low-density amorphous structure of InGaZnO<sub>4</sub> at 4.75 grams per cubic centimetre, In atom (bonded to 6 O; 3.64 Å from the defect) at an O vacancy (charge 0; the missing O was bonded to 3 In and 1 Ga; nearest metals In at 2.0 Å, Ga at 2.0 Å, In at 2.2 Å, In at 2.5 Å and Zn at 3.5 Å) by LAK on r2SCAN geometries (remark: such values missed their lab check, which had only other elements; a learned potential made the glass) -> C_Q(¹¹⁵In) 250 MHz